Calculated properties

* AlBePSe (space group No. 156): r2SCAN+rVV10 density 3.19 g/cm³, energy above competing phases 48 meV/atom, cohesive energy 4.26 eV/atom
* SnY$_2$Sb (space group No. 63): r2SCAN meta-GGA density 6.02 g/cm³, energy above competing phases 13 meV/atom, cohesive energy 4.62 eV/atom, states at Fermi level 0.35 per eV per atom
* Zn$_{16}$CdCa$_7$Sb$_{16}$ (space group No. 12): HSEsol density 5.69 g/cm³, energy above competing phases 13 meV/atom
* Cd$_4$Cs$_5$As$_2$Te$_2$I$_3$ (space group No. 123): r2SCAN meta-GGA density 5.05 g/cm³, energy above competing phases -5 meV/atom, cohesive energy 2.44 eV/atom
* Ga$_2$Ca$_6$As$_2$Se$_5$ (space group No. 160): r2SCAN+rVV10 density 4.12 g/cm³, energy above competing phases 65 meV/atom, cohesive energy 4.35 eV/atom
* Zn$_{14}$Ni$_2$Si$_{17}$P$_{31}$ (space group No. 3): r2SCAN meta-GGA density 3.43 g/cm³, energy above competing phases 40 meV/atom, cohesive energy 3.71 eV/atom
* BaCoN (space group Pnma): r2SCAN meta-GGA density 5.60 g/cm³, energy above competing phases 21 meV/atom, cohesive energy 4.38 eV/atom, states at Fermi level 0.28 per eV per atom
* metallic rhodium (Rh) (space group No. 194): r2SCAN meta-GGA density 12.44 g/cm³, energy above competing phases 15 meV/atom, cohesive energy 5.43 eV/atom, states at Fermi level 1.30 per eV per atom; vs experiment: Rh (Fm-3m): cohesive energy 5.76 eV per atom (heat of sublimation); Rh (cubic, Fm-3m): density 12.4 g/cm³